MoBr$_4$ + HCl → MoBr$_3$Cl + HBr (gas-phase protonolysis) / ωB97X-D3(BJ) / reacting Mo-Br bond length in reactant 1: 2.36 Å / MBO of the reacting Mo–Br bond in reactant 1: 1.17 / Hirshfeld partial charge on the Mo atom of the first reactant: 0.49 e / H–Cl interatomic distance for the bond undergoing reaction in the second reactant: 1.28 Å / MBO of the reacting H–Cl bond in reactant 2: 0.99